formula; symmetry; theory; remark; ΔH_mix relative to NaLiInGaS₄ (I4̄) and LiAgInGaS₄ (I4̄) [meV per atom]
NaLi2AgIn2Ga2S8; C2; HSE06; doubtful: it includes the strain energy of another functional's geometry; 2.207